First-principles data

Formula, Space group, System, Functional, Surface energy per unit area [J/m²]
Fe7Co, R-3m, (01-12) surface, r2SCAN meta-GGA, 2.81
Ca4SiO6, "R-3c, No. 167", (01-11) facet, r2SCAN meta-GGA, 1.05
ScHf4C5, R-3m, (10-17) surface, r2SCAN meta-GGA, 2.20
Sr3(BO3)2, "R-3c, No. 167", (01-15) facet, r2SCAN meta-GGA, 0.80
Mg5In3, "Fmmm, No. 69", (012) facet, r²SCAN+rVV10, 0.66
FeCo5Al4, "R-3m, No. 166", (10-17) facet, r2SCAN meta-GGA, 2.52
V2SnC MAX phase, -, (10-11) facet, GGA-PBEsol, 1.87
HfZr2N4, "Pnma, No. 62", (100) facet, r2SCAN meta-GGA, 1.87